DFT results

Task: estimate the GLLB-SC result for BeCd₂Te₃ (P3m1) ((0001) biaxial strain, ε_∥ = +2.4%, ε_⊥ = 0).
Answer: theoretical lowest direct bandgap 1.793 eV

Q: What does vdW-DF2 give for WGeSi (P4/mmm)?
A: The atomic volume is 15.7 A^3/atom.

Q: What does r2SCAN give for ordered Al₀.₇₅Ga₀.₂₅Se₀.₅S₀.₅ (Pm) (remark: doubtful: it includes the strain energy of another functional's geometry)?
A: The mixing energy relative to Ga₂SeS and Al₂SeS in the P2/m structure is -10.96 meV/atom.

Task: estimate the PBEsol result for ordered In₀.₈Ga₀.₂N (Imm2).
Answer: softest optical mode frequency at q = 0 (negative if unstable) 75.88 1/cm